r2SCAN predicts that Ti4BC2 (space group Cmcm) has a B0 of 208 GPa.

r2SCAN gives Sr3Rh7Cu2 (space group R-3m) a B0 of 126 GPa.

r2SCAN predicts that HfRhPtCu (space group #47) has a B0 of 214 GPa.

r2SCAN gives YNiAl11 (space group #12) a B0 of 94 GPa.

r2SCAN gives Sc7C2Cl10 (space group #12) a B0 of 36 GPa.

r2SCAN gives Ca2RuInN (space group #123) a B0 of 84 GPa.

r2SCAN predicts that Ba2PdZnAl6 (space group R-3m) has a B0 of 59 GPa.

r2SCAN gives AgRhF4 (space group #14) a B0 of 65 GPa.

r2SCAN gives niobium(IV) oxide (space group #88) a B0 of 229 GPa. Measurements on NbO2 (tetragonal, I41/a) find a bulk modulus of 235.42 GPa (296 K, adiabatic, Hill average from single-crystal constants, ultrasonic pulse).

r2SCAN gives Ca5Au4 (space group #14) a B0 of 46 GPa.

r2SCAN gives MnAl10 (space group #227) a B0 of 84 GPa.

r2SCAN predicts that Sc5Cu4Ga (space group #123) has a B0 of 94 GPa.

r2SCAN predicts that BaCdAsF (space group P4/nmm) has a B0 of 50 GPa.

r2SCAN gives V2Pt9In (space group #123) a B0 of 240 GPa.

r2SCAN predicts that CrRh5 (space group Cmmm) has a B0 of 241 GPa.

r2SCAN gives La8SnGe5 (space group I-4) a B0 of 50 GPa.

r2SCAN gives YZrIr4 (space group #216) a B0 of 238 GPa.

r2SCAN gives double half-Heusler Ti2FeNiSb2 a B0 of 148 GPa.

r2SCAN gives YScMgCo (space group #99) a B0 of 58 GPa.

r2SCAN gives Sr2Ca2Cu3GaO9 (space group #46) a B0 of 126 GPa.

r2SCAN gives La5Ga2Si (space group #140) a B0 of 48 GPa.

r2SCAN predicts that La3Pd4In7 (space group C2/m) has a B0 of 82 GPa.

r2SCAN gives CaYNi2In4 (space group #38) a B0 of 77 GPa.

r2SCAN predicts that Mn2Rh5ZnB2 (space group #127) has a B0 of 207 GPa.

r2SCAN predicts that FeIr7 (space group Fm-3m) has a B0 of 345 GPa.

r2SCAN gives LaYIrZn (space group #216) a B0 of 88 GPa.

r²SCAN+rVV10 gives La4GePS2 (space group #10) a B0 of 75 GPa.

r2SCAN gives SrIrGa6 (space group #123) a B0 of 81 GPa.

r2SCAN gives Y2Fe2Al2C (space group #12) a B0 of 91 GPa.

r2SCAN gives C14 Laves phase ScTc2 a B0 of 201 GPa.

r2SCAN gives Ca2LaAg6 (space group #191) a B0 of 50 GPa.

r²SCAN+U predicts that NiMoO4 (space group Cmcm) has a B0 of 75 GPa.